Calculated properties

Calculations on a (110) thin film of PtScSn (about 9 Å thick, with palladium in place of the outermost platinum) with r2SCAN yield a work function of 3.85 eV.
Calculations on the tetragonal CaCs4F5 (001) surface [I4/m, No. 87] (9.0 Å thick) with LDA yield a work function of 0.19 eV.
Calculations on the hexagonal Cu3Zr (0001) surface [P6_3/mmc, No. 194] (10.4 Å thick) with HISS yield a work function of 4.09 eV.
Calculations on a (010) film of HfCo6Zn5 (about 12 Å thick ({110} on the underlying cubic axes), with In for the outermost Zn) with PBEsol yield a work function of 4.50 eV.
With r2SCAN, we obtain for the trigonal CHf2N2V (11-20) surface [P3m1, No. 156] (6.3 Å thick) a work function of 3.43 eV.
With PBEsol, we obtain for the (001) surface plane of ferberite (iron tungstate) [P2/c, No. 13] (4.9 Å thick) a work function of 5.21 eV.
With LDA, we obtain for the rhombohedral CoNi3Pt (11-20) surface [R3m, No. 160] (3.9 Å thick) a work function of 4.65 eV.
With r2SCAN, we obtain for the trigonal LaN2V (10-10) surface [P3_121, No. 152] (16.0 Å thick) (remark: doubtful) a work function of 3.07 eV.